Simulation summary

GGA-PBEsol run on Bi₂Mg₂SrO₈ [R3̄] finished: hole effective mass (harmonic mean over directions) = 2.616 m₀
r²SCAN run on Be₄Cd₂Se₃S₃ [P1] finished: hole effective mass (harmonic mean over directions) = 0.538 m₀
GGA-PBEsol run on ordered Mg₀.₄Zn₀.₆S [I4̄m2] finished: hole effective mass (harmonic mean over directions) = 0.489 m₀
N12 run on ordered Ga₀.₂Al₀.₈N [Imm2] (remark: doubtful) finished: hole effective mass (harmonic mean over directions) = 0.943 m₀
GGA-PBEsol run on pseudowollastonite-type SrSiO₃, +2.4% axial strain in the [010] direction (remark: doubtful) finished: hole effective mass (harmonic mean over directions) = 4.398 m₀
r2SCAN+D3(BJ) run on C₄H₈Cl₂N₈Zn [P2₁/c], at p = 6 GPa (remark: doubtful) finished: hole effective mass (harmonic mean over directions) = 5.582 m₀
r²SCAN run on GaAl5P4As2 [Cm], +1% biaxial strain in the (001) plane finished: hole effective mass (harmonic mean over directions) = 0.370 m₀, E_strain = 2.061 meV atom⁻¹, avg. in-plane stress (+ = tension) = 1.550 GPa
DFT-LDA run on TiSiC₂ [P6₃mc] (remark: doubtful) finished: hole effective mass (harmonic mean over directions) = 1.547 m₀
r²SCAN run on Zn₂Ba₄PNAs₂ [Pm], (001)-plane biaxial strain: -1.5%, cell clamped out of plane (remark: doubtful) finished: hole effective mass (harmonic mean over directions) = 0.328 m₀
DFT-LDA run on MgPbZnSe3 [P63mc], at 6 GPa finished: hole effective mass (harmonic mean over directions) = 0.485 m₀
rVV10 run on SnClF3 [Cmcm], at 3 GPa finished: hole effective mass (harmonic mean over directions) = 3.257 m₀
DFT-LDA run on SeS [P1], biaxially strained by +3% in the (001) plane (remark: doubtful) finished: hole effective mass (harmonic mean over directions) = 0.968 m₀
BEEF-vdW run on KGaPbS4 [I-4] finished: hole effective mass (harmonic mean over directions) = 1.548 m₀
GGA-PBEsol run on ordered GeSe₀.₂₅Te₀.₇₅ [Cm] (remark: doubtful: the gap is so narrow that the bands may be inverted) finished: hole effective mass (harmonic mean over directions) = 0.071 m₀
r2SCAN+D3(BJ) run on InAlCuAgSe₄ [I4̄] finished: hole effective mass (harmonic mean over directions) = 0.223 m₀
GGA-PBEsol run on BaKAs [P6̄2m], same cell size and shape as KBaSb finished: hole effective mass (harmonic mean over directions) = 0.227 m₀, elastic stiffness constant C11 = 12.70 GPa, elastic stiffness constant C12 = 24.60 GPa, elastic stiffness constant C13 = 3.97 GPa, elastic stiffness constant C33 = 33.24 GPa
GGA-PBEsol run on C₄H₁₂Cl₂CoN₂₀ [P4nc], at p = 8 GPa (remark: doubtful) finished: hole effective mass (harmonic mean over directions) = 0.974 m₀
WC run on HfO2 [P3121] (remark: doubtful) finished: hole effective mass (harmonic mean over directions) = 1.855 m₀
DFT-LDA run on BaHfAs2O8 [P-3m1], on the lattice of BaHfP2O8 (remark: doubtful) finished: hole effective mass (harmonic mean over directions) = 3.148 m₀
r²SCAN run on CaPb₂B₂Se₆ [C2/m] finished: hole effective mass (harmonic mean over directions) = 0.789 m₀
DFT-LDA run on Li₅PTe [P4/mmm], same cell size and shape as Li₅PSe finished: hole effective mass (harmonic mean over directions) = 0.416 m₀, polycrystalline shear modulus in the Voigt-Reuss-Hill approximation = 39.22 GPa, aggregate Young's modulus Y (VRH) = 96.34 GPa, elastic stiffness constant C11 = 129.8 GPa, elastic stiffness constant C12 = 0.75 GPa
vdW-DF-cx run on MgLa2SiSe6 [R-3] finished: hole effective mass (harmonic mean over directions) = 0.397 m₀
r2SCAN+rVV10 run on H₈Mn₃P₂O₁₂ [P2₁/c] (remark: not the ground state; doubtful) finished: hole effective mass (harmonic mean over directions) = 6.162 m₀
DFT-LDA run on RbKS5 [Cm] finished: hole effective mass (harmonic mean over directions) = 1.458 m₀